Calculated properties

[HSE06] alpha-Al2O3 (R-3c, rhombohedral), Sb_Al center, charge +1, spin 1/2, about C3 symmetry, nucleus: Sb with 6 O at 2.03 to 2.11 Å, part of the defect and with the most spin (remark: this charge is never the stable one): f component of the site's PAW-sphere spin magnetisation = 0.010 electrons